First-principles data

Calculations on the reaction NH* → H* + N* on Rh(100) with optB88-vdW//rev-vdW-DF2 (remark: the same calculation in rev-vdW-DF2 missed its lab check) yield a transition-state energy relative to the adsorbed reactant of 1.43 eV. With rev-vdW-DF2, we obtain for NH3(ads) → NH2(ads) + H(ads) on Mo(321) at a Br precoverage of 7.2 nm⁻² (slab area 1.11 × 10⁻¹⁴ cm² per cell) (remark: this method missed its lab check on clean surfaces' barriers) a transition-state energy relative to the adsorbed reactant of 0.87 eV, a reverse activation energy relative to the separately adsorbed products of 1.74 eV and a change in transition-state energy from the clean surface, with both energies relative to the gas of 0.34 eV. With rev-vdW-DF2, we obtain for the reaction CHCCHCO* → CHCCH* + CO* on Al/Ru-terminated RuAl(110) (remark: this method missed its lab check) a transition-state energy relative to the adsorbed reactant of 0.71 eV and a transition-state energy referenced to the vapour-phase reactant of -3.61 eV. Calculations on the surface reaction SiHF2_ads → SiHF_ads + F_ads on single-crystal Ir(100) with optB88-vdW//rev-vdW-DF2 (remark: the same calculation in rev-vdW-DF2 missed its lab check; only an estimate, as no saddle converged; further bonds break past the saddle) yield a transition-state energy relative to the adsorbed reactant of 0.77 eV. With rev-vdW-DF2, we obtain for HCOOH(ads) → COOH(ads) + H(ads) on Ru(0001) at a Cl precoverage of 5.9 nm⁻² (slab area 1.02 × 10⁻¹⁴ cm² per cell) (remark: this method missed its lab check on clean surfaces' barriers) a transition-state energy relative to the adsorbed reactant of 0.75 eV, a reverse activation energy relative to the separately adsorbed products of 0.99 eV and a change in transition-state energy from the clean surface, with both energies relative to the gas of 0.52 eV. With r2SCAN+rVV10//rev-vdW-DF2, we obtain for the reaction Zn(C2H5)F* → ZnF* + C2H5* on Pt(111) (remark: the same calculation in rev-vdW-DF2 missed its lab check; the saddle is mainly another motion than the bond's breaking) a transition-state energy relative to the adsorbed reactant of 0.21 eV and a transition-state energy referenced to the vapour-phase reactant of -1.38 eV. With r2SCAN+rVV10//rev-vdW-DF2, we obtain for the reaction Al(CH3)2Cl* → Al(CH3)2* + Cl* on Al-terminated γ-TiAl(110) precovered with 17.5 Al per nm² (1.37 nm² cell) (remark: the same calculation in rev-vdW-DF2 missed its lab check on clean surfaces' barriers; an adsorbed state may be short-lived; the slab's lower magnetic state isn't used) a transition-state energy relative to the adsorbed reactant of 0.37 eV. Calculations on the reaction Al(EtCp)I* → AlI* + (EtCp)* on Al-terminated NiAl(100) with RPBE//rev-vdW-DF2 (remark: an adsorbate's ring lies on the surface, and has nearly left its metal; the barrier may be far too high, as the path may not begin at the reactant's lowest pose) yield a transition-state energy relative to the adsorbed reactant of 0.23 eV. Calculations on the reaction Hf(NH3)Cl* → HfCl* + NH3* on Hf/N-terminated HfN(100) with RPBE//rev-vdW-DF2 (remark: the saddle is mainly another motion than the bond's breaking) yield a transition-state energy relative to the adsorbed reactant of 0.48 eV. With r2SCAN+rVV10//rev-vdW-DF2, we obtain for the reaction SiH2Cl2* → SiH2Cl* + Cl* on Si-terminated CoSi2(111) precovered with 2.7 Me-amd per nm² (1.49 nm² cell, Me-amd: N,N'-dimethylacetamidinate) (remark: the same calculation in rev-vdW-DF2 missed its lab check on clean surfaces' barriers; the layer has a lower arrangement that the search missed; the barrier may be too low, as DFT didn't follow the whole path) a transition-state energy relative to the adsorbed reactant of 0.21 eV. With rev-vdW-DF2, we obtain for the elementary step CNH2* → CNH* + H* on the Al/Cu-terminated θ-CuAl2(101) surface (remark: this method missed its lab check) a transition-state energy relative to the adsorbed reactant of 0.98 eV. Calculations on the AlH2–F bond-breaking step AlH2F* → AlH2* + F* on Al-terminated D023-ZrAl3(110) with RPBE//rev-vdW-DF2 yield a transition-state energy relative to the adsorbed reactant of 0.47 eV and a transition-state energy referenced to the vapour-phase reactant of -1.14 eV. Calculations on the SiH2Cl–H bond-breaking step SiH3Cl* → SiH2Cl* + H* on Si-terminated t-MoSi2(112) with 4.0 N(CH3)2 nm⁻² preadsorbed (slab area 1.24 × 10⁻¹⁴ cm² per cell) with r2SCAN+rVV10//rev-vdW-DF2 (remark: the same calculation in rev-vdW-DF2 missed its lab check on clean surfaces' barriers) yield a transition-state energy relative to the adsorbed reactant of 0.73 eV, a reverse activation energy relative to the separately adsorbed products of 1.28 eV and a transition-state energy referenced to the vapour-phase reactant of 0.39 eV. With RPBE//rev-vdW-DF2, we obtain for the bond scission of adsorbed Al(C2H5)Cl2 that gives AlCl2* and C2H5* on the Al-terminated (10-11) surface of Ni2Al3 a transition-state energy relative to the adsorbed reactant of 0.98 eV and a transition-state energy referenced to the vapour-phase reactant of -0.60 eV. With rev-vdW-DF2, we obtain for the reaction H2O* → OH* + H* on Si/Ti-terminated Ti5Si3(0001) (remark: this method missed its lab check; the program warned about an electronic state) a transition-state energy relative to the adsorbed reactant of 0.24 eV and a transition-state energy referenced to the vapour-phase reactant of -0.66 eV. Calculations on hydrogen loss from adsorbed CH3C(CH2)NCH2 (CH3C(CH2)NCH2* → CH3C(CH2)NCH* + H*) on the Ni/Si-terminated NiSi(010) slab with bulk axes b < a < c with RPBE//rev-vdW-DF2 yield a transition-state energy relative to the adsorbed reactant of 1.61 eV and a transition-state energy referenced to the vapour-phase reactant of -0.53 eV. Calculations on the reaction Ir(acac)(CO)* → Ir(acac)* + CO* on Si-terminated IrSi(011) (axes b < a < c) (acac: acetylacetonate) with RPBE//rev-vdW-DF2 yield a transition-state energy relative to the adsorbed reactant of 1.67 eV. With optB88-vdW//rev-vdW-DF2, we obtain for the reaction Me-amd* → CH3CNCH3* + CH3N* on Sc/Si-terminated ScSi(010) (axes c < a < b) (Me-amd: N,N'-dimethylacetamidinate) (remark: the same calculation in rev-vdW-DF2 missed its lab check; the surface itself rearranges; the barrier may be too low, as DFT didn't follow the whole path) a transition-state energy relative to the adsorbed reactant of 1.56 eV. With r2SCAN+rVV10//rev-vdW-DF2, we obtain for the surface reaction AlH(CH3)2(ads) → Al(CH3)2(ads) + H(ads) on Al/Sc-terminated Al3Sc(111) initially covered with 8.6 Br adatoms per nm² (slab area 1.16 × 10⁻¹⁴ cm² per cell) (remark: the same calculation in rev-vdW-DF2 missed its lab check on clean surfaces' barriers; the saddle has no imaginary mode on a rigid slab) a transition-state energy relative to the adsorbed reactant of 0.00 eV. Calculations on CH2N(CH2)CH2* → CH2NCH2* + CH2* on the Al/Cu-terminated η2-CuAl(001) surface, indexed with b < c < a with rev-vdW-DF2 (remark: this method missed its lab check; a much lower path may exist) yield a transition-state energy relative to the adsorbed reactant of 1.63 eV. Calculations on the surface reaction SiH3N(CH3)2_ad → SiH2N(CH3)2_ad + H_ad on Si-terminated TaSi2(10-12) in the presence of 7.9 coadsorbed Br per nm² (slab area 1.53 × 10⁻¹⁴ cm² per cell) with rev-vdW-DF2 (remark: this method missed its lab check on clean surfaces' barriers; the surface itself rearranges; an adsorbed state may be short-lived; it may split as it lands; the layer has a lower arrangement that the search missed; the layer rearranges into a higher form than its reference, and a lower one may exist; may include a further rebuilding of the surface) yield a transition-state energy relative to the adsorbed reactant of 1.27 eV. With rev-vdW-DF2, we obtain for the reaction Ni(CH2CHCH2)(Cp)* → Ni(cyclo[CCHCHCHCH])(CH2CHCH2)* + H* on Ni-terminated δ-Ni2Si(100) (axes b < a < c) precovered with 2.9 N(CH3)2 per nm² (1.05 nm² cell) (remark: this method missed its lab check on clean surfaces' barriers; the layer rearranges into a higher form than its reference, and a lower one may exist; an adsorbate's ring lies on the surface, and has nearly left its metal) a transition-state energy relative to the adsorbed reactant of 0.93 eV. With RPBE//rev-vdW-DF2, we obtain for the reaction OH* → H* + O* on Al/Rh-terminated RhAl(110) precovered with 5.9 Al(CH3) per nm² (slab area 1.01 × 10⁻¹⁴ cm² per cell) (remark: the surface itself rearranges; the layer rearranges into a higher form than its reference, and a lower one may exist; only an estimate, as no saddle converged) a transition-state energy relative to the adsorbed reactant of 1.99 eV. With r2SCAN+rVV10//rev-vdW-DF2, we obtain for cyclo[C(CH2)CHCHCHCH]* → cyclo[C(CH)CHCHCHCH]* + H* on the Si-terminated HfSi(210) surface (b < c < a setting) (remark: the same calculation in rev-vdW-DF2 missed its lab check) a transition-state energy relative to the adsorbed reactant of 1.18 eV and a transition-state energy referenced to the vapour-phase reactant of -1.45 eV.